When Al₂CoZr₆ (space group P6̄2m, No. 189) is calculated with PBEsol, the compression modulus is 113 GPa.
We ran r2SCAN on a L21 SnMnCu₂(100) slab and found that its surface energy is 0.9 J/m^2.
We ran the relaxation of a second structure type (r2SCAN) on chalcopyrite ZnSiAs₂ and found that its ΔE_g (DFT) for the transition to the α-NaFeO₂-type phase is -1.43 eV and its volume change on transformation to the α-NaFeO₂-type structure is -17.4 %.
When BaTh(PO4)2 (space group C2/c) is calculated with r2SCAN0, the magnetic moment is 0.0 μ_B/atom.
We ran r2SCAN on AlNaK₂As₂ (space group Ibam, No. 72) and found that its ΔH_f is -0.7 eV atom⁻¹.
When zinc blende AlP (space group F4̄3m, No. 216) is calculated with HSE06, the ΔH_f is -0.7 eV atom⁻¹. Experiment gives it a formation enthalpy of -164.4 kJ/mol, or -0.8519 eV/atom (cubic, 298 K).
We ran HSE06 on RuSr₂H₆ (space group Fm3̄m, No. 225) and found that its computed band gap is 3.6 eV.
We ran r2SCAN on Pd₅FeAs (space group P4/mmm, No. 123) and found that its compression modulus is 172 GPa.
We ran r2SCAN+rVV10 on Sn₂Na₂S₃ (space group P1̄, No. 2) (no spin) and found that its calculated density is 3.52 g/cc and its cohesion energy is 3.48 eV atom⁻¹.
We ran r2SCAN on rock salt NaF and found that its ΔH_f is -3.0 eV atom⁻¹. Experiment gives it a formation enthalpy of -575.4 kJ/mol (298 K).
We ran r2SCAN with spin-orbit coupling in second variation on Ni4Rh (space group I4/mmm) and found that its orbital magnetic moment of the most magnetic atom (r2SCAN) is 0.055 Bohr magnetons.
When sinoite (Si₂ON₂) is calculated with r2SCAN+rVV10, the shear modulus is 101 GPa and the Young's modulus of elasticity is 239 GPa. Experiment gives it a shear modulus of 100 GPa (ceramic, 99.6% dense) and a Young's modulus of 220 GPa (ceramic, hot-pressed).